r2SCAN+rVV10 gives K2PtSe2 (Immm) a density ρ of 5.43 g/cc, a ΔE vs. competing phases of -98 meV/atom and an atomization energy per atom of 3.74 eV atom⁻¹.
HSE06, as a correction to r2SCAN+rVV10 predicts that an Ag1 Bi1 Cs2 F6(100) slab (Fm3̄m, No. 225) (against: InP) (remark: about 1.3 eV more on a face of like energy) has an ionization energy I from DFT-HSE06 of 5.09 eV and an E_vac − EC (HSE06) of 0.79 eV.